DFT results

vdW-DF2 predicts that intermetallic Ti2MoPd in Fm-3m, No. 225 has a density of electronic states g(E) within roughly 0.2 eV on either side of the Fermi level of 0.524 states/eV per atom and a ⟨vF⟩ of 3.569 10⁵ m/s.

PBEsol predicts that ScRhNiLi in F-43m (on the lattice of ScRhNiZn) has a density of electronic states g(E) within roughly 0.2 eV on either side of the Fermi level of 0.355 states/eV per atom, a ⟨vF⟩ of 6.460 10⁵ m/s and a maximum local spin moment of 0.000 μ_B.

HISS gives Sc2Y2Si2N in I4/mmm, No. 139 (on the lattice of Y2Sc2Ge2N) a density of electronic states g(E) within roughly 0.2 eV on either side of the Fermi level of 0.524 states/eV per atom.

HISS predicts that Zr3Cu4Ge2 in P-62m has a density of electronic states g(E) within roughly 0.2 eV on either side of the Fermi level of 0.287 states/eV per atom.